crystal & space group & system & functional & remark & result & expt. \\
\hline
2H-molybdenum(IV) sulfide & P63/mmc & Mo self-interstitial (Mo_i), in the growth that favours it most & r2SCAN+rVV10 with HSE06 band edges & further charges may be stable & formation energy (EF = Eg/2) 3.76 eV & - \\
hexagonal IrO3 (iridium(VI) oxide) & P6322 & (10-11) surface, half a layer of O termination above O, O and Ir & DFT (r2SCAN) & - & mean of the two principal surface stresses (tension positive) 0.2 N/m & - \\
orthorhombic Ca4PdN2 & Cmcm & missing Pd atom (v_Pd), in the growth that favours it most & r2SCAN with HSE06 band edges & - & formation energy at the VBM for charge state +2 -0.57 eV & - \\
α-trisilicon tetranitride & - & Ca on the Si site (Ca_Si), site 6c at 0.08 0.51 0 & DD-RSH-CAM & further charges may be stable & E(4+/1+) - E_VBM 1.25 eV; E_CBM - E(4+/1+) 6.04 eV; E(1+/0) - E_VBM 1.43 eV; E_CBM - E(1+/0) 5.87 eV; E(0/1−) - E_VBM 1.83 eV; E_CBM - E(0/1−) 5.47 eV & - \\
IrGa3 & P42/mnm & (001) surface, ending in Ga over half a plane of Ga and IrGa, from the bulk band edges & hybrid DFT (HSE06) & - & electron affinity 4.02 eV & - \\
cubic Cu2O (dicopper oxide) & Pn-3m & Mg-vacancy pair (Mg_Cu–v_O) & hybrid DFT (HSE06) & Mg_Cu–v_O(+1) has rearranged away from the named sites & net spin moment at charge +1 0 Bohr magnetons & - \\
trigonal La3YAl8 & P3m1 & (10-11) surface, La termination above LaAl and, on the other side, 2 Al termination above Al, 2 Al, La and YAl & DFT (r2SCAN) & - & surface energy averaged over both terminations 1.21 J m-2; average of the principal surface stresses (mean of both faces, tension positive) 1.3 N/m & - \\
NbNiGe & Pnma & (001) surface, ending in Ni over Ge & DFT (r2SCAN) & - & surface energy σ 2.37 J m-2 & - \\
tetragonal Cu2BeSiTe4 & I-42m & (102) surface, Cu2BeSiTe4 termination above Cu2BeSiTe4, from the bulk band edges & hybrid DFT (HSE06) & - & ionization potential (IP) 5.11 eV & - \\
Na2PtBr6 & R-3 & - & r2SCAN+rVV10 & - & ΔHf -1.00 eV/atom & Na2PtBr6 (phase not stated): formation enthalpy = -221.8 kcal/mol (298 K) \\
Ag2SnSe2S & Cmc21 & F on S's site, in the growth that favours it most & r2SCAN+rVV10 with HSE06 band edges & - & formation energy at the VBM for charge state +1 0.96 eV; formation energy at the VBM for charge state 0 1.46 eV; formation energy at the VBM for charge state -1 1.59 eV & - \\
La2MgNiO6 & R-3 & Al on Mg's site & r2SCAN with HSE06 band edges & further charges may be stable & E(1+/0) - E_VBM 2.08 eV; E_CBM - E(1+/0) 0.59 eV & - \\
tetragonal Zr2Ni2GaBi & I-42d & (001) surface, half a layer of Ni termination above Zr, from the bulk band edges & DFT (r2SCAN) & - & electron affinity 3.75 eV & - \\
beta-gallium(III) nitride & - & Ga on the N site (Ga_N) & r2SCAN with HSE06 band edges & further charges may be stable & ZPL position for electron capture by a center of charge +2 1.68 eV; dFC (electron capture, initial charge state +2) 0.43 eV; average phonon energy for electron capture in charge state +2 53 meV; HR factor S, lower limit (e⁻ capture, charge state +2) 8.1; classical barrier for nonradiative electron capture in the +2 charge state 0.92 eV; luminescence band maximum for radiative capture of an electron by the defect with charge +2 1.25 eV & - \\
Au3SnSb2 & I4/mmm & (101) surface, ending in half a plane of Sn over Au & DFT (r2SCAN) & - & work function Φ 4.55 eV & - \\
double perovskite LiLa2OsO6 & - & (010) surface, O termination above O & DFT (r2SCAN) & - & surface relaxation Δz of the outer O atoms (relative to the slab center, outward positive) -0.23 Å & - \\